DFT results

Compound & Space group & System & Method & Remark & Highest stable charge [e] & Lowest stable charge [e] \\
\hline
monoclinic ZrO2 & P21/c & Al on Zr's site & DD-RSH-CAM & this method missed its lab check & 1 & -1 \\